HSE06 + spin-orbit coupling predicts that Zr2FePdSb2 (space group I-42d) has an intrinsic electron or hole concentration at 600 K of 4.8e+15 cm⁻³ and an intrinsic electron or hole concentration at 900 K of 3.7e+17 cm⁻³.

HSE06 + spin-orbit coupling predicts that AgBiOS (space group P4/nmm) has an intrinsic electron or hole concentration at 600 K of 1e+15 cm⁻³ and an intrinsic electron or hole concentration at 900 K of 8.1e+16 cm⁻³.

r2SCAN + spin-orbit coupling gives cesium tellurium iodide (space group Fm-3m) (remark: The undoped crystal's own electrons and holes change the coefficient by 10 μV/K or more up to 10¹⁸ per cm³ at 900 K, and the second set's often at heavier doping and lower temperature too. Those values hang on the gap, and on giving electrons and holes the same relaxation time. r2SCAN usually makes a gap too narrow. HSE06 gives these bands a gap of 1.58 eV) an intrinsic electron or hole concentration at 900 K of 1e+17 cm⁻³.

r2SCAN + spin-orbit coupling predicts that Sn2Se3S (space group P-1) (remark: The undoped crystal's own electrons and holes change the coefficient by 10 μV/K or more up to 10¹⁸ per cm³ at 600 K and up to 10¹⁹ at 900 K, and the second set's often at heavier doping and lower temperature too. Those values, of which some even have their sign reversed, hang on the gap, and on giving electrons and holes the same relaxation time. r2SCAN usually makes a gap too narrow. HSE06 gives these bands a gap of 1.06 eV) has an intrinsic electron or hole concentration at 600 K of 1.9e+17 cm⁻³ and an intrinsic electron or hole concentration at 900 K of 3.7e+18 cm⁻³.

r2SCAN + spin-orbit coupling predicts that NbRhGe (space group F-43m) (remark: The undoped crystal's own electrons and holes change the coefficient by 10 μV/K or more up to 10¹⁹ per cm³ at 900 K, and the second set's often at heavier doping and lower temperature too. Those values hang on the gap, and on giving electrons and holes the same relaxation time. HSE06 gives these bands a gap of 1.33 eV) has an intrinsic electron or hole concentration at 600 K of 1.7e+16 cm⁻³ and an intrinsic electron or hole concentration at 900 K of 7.2e+17 cm⁻³.

r2SCAN + spin-orbit coupling predicts that SnGeTe2 (space group Pnma) (remark: The undoped crystal's own electrons and holes change the coefficient by 10 μV/K or more up to 10¹⁸ per cm³ at 300 K, up to 10¹⁹ at 600 K and up to 10²⁰ at 900 K, and the second set's often at heavier doping and lower temperature too. Those values, of which some even have their sign reversed, hang on the gap, and on giving electrons and holes the same relaxation time. r2SCAN usually makes a gap too narrow. HSE06 gives these bands a gap of 0.47 eV) has an intrinsic electron or hole concentration at room temperature of 2e+17 cm⁻³, an intrinsic electron or hole concentration at 600 K of 6.2e+18 cm⁻³ and an intrinsic electron or hole concentration at 900 K of 2.6e+19 cm⁻³.

r2SCAN + spin-orbit coupling gives Ag3SbSe2S2 (space group C2) (remark: The undoped crystal's own electrons and holes change the coefficient by 10 μV/K or more up to 10¹⁸ per cm³ at 600 K and up to 10¹⁹ at 900 K, and the second set's often at heavier doping and lower temperature too. Those values, of which some even have their sign reversed, hang on the gap, and on giving electrons and holes the same relaxation time. r2SCAN usually makes a gap too narrow. HSE06 gives these bands a gap of 1.07 eV) an intrinsic electron or hole concentration at room temperature of 1.2e+14 cm⁻³, an intrinsic electron or hole concentration at 600 K of 1.1e+17 cm⁻³ and an intrinsic electron or hole concentration at 900 K of 1.7e+18 cm⁻³.

r2SCAN + spin-orbit coupling predicts that wurtzite AlSb (space group P63mc) (remark: The undoped crystal's own electrons and holes change the coefficient by 10 μV/K or more up to 10¹⁸ per cm³ at 900 K, and the second set's often at heavier doping and lower temperature too. Those values hang on the gap, and on giving electrons and holes the same relaxation time. r2SCAN usually makes a gap too narrow. HSE06 gives these bands a gap of 1.42 eV) has an intrinsic electron or hole concentration at 900 K of 6.2e+16 cm⁻³.

HSE06 + spin-orbit coupling gives Mg2SnSiAs4 (space group I-4) an intrinsic electron or hole concentration at 900 K of 4.9e+14 cm⁻³.

r2SCAN + spin-orbit coupling gives Sr8CaP6 (space group R-3) (remark: The undoped crystal's own electrons and holes change the coefficient by 10 μV/K or more up to 10¹⁸ per cm³ at 900 K, and the second set's often at heavier doping and lower temperature too. Those values hang on the gap, and on giving electrons and holes the same relaxation time. r2SCAN usually makes a gap too narrow. HSE06 gives these bands a gap of 1.23 eV) an intrinsic electron or hole concentration at 600 K of 7.2e+15 cm⁻³ and an intrinsic electron or hole concentration at 900 K of 2.8e+17 cm⁻³.

r2SCAN + spin-orbit coupling predicts that Ag3SF (space group R3) (remark: The undoped crystal's own electrons and holes change the coefficient by 10 μV/K or more up to 10¹⁸ per cm³ at 600 K and up to 10¹⁹ at 900 K, and the second set's often at heavier doping and lower temperature too. Those values, of which some even have their sign reversed, hang on the gap, and on giving electrons and holes the same relaxation time. r2SCAN usually makes a gap too narrow. HSE06 gives these bands a gap of 1.43 eV) has an intrinsic electron or hole concentration at 600 K of 1.2e+17 cm⁻³ and an intrinsic electron or hole concentration at 900 K of 2e+18 cm⁻³.

r2SCAN + spin-orbit coupling predicts that NaCd4P3 (space group R-3m) (remark: The undoped crystal's own electrons and holes change the coefficient by 10 μV/K or more up to 10¹⁸ per cm³ at 600 K and up to 10¹⁹ at 900 K, and the second set's often at heavier doping and lower temperature too. Those values, of which some even have their sign reversed, hang on the gap, and on giving electrons and holes the same relaxation time. r2SCAN usually makes a gap too narrow. HSE06 gives these bands a gap of 0.65 eV) has an intrinsic electron or hole concentration at room temperature of 2.1e+15 cm⁻³, an intrinsic electron or hole concentration at 600 K of 2.9e+17 cm⁻³ and an intrinsic electron or hole concentration at 900 K of 2.2e+18 cm⁻³.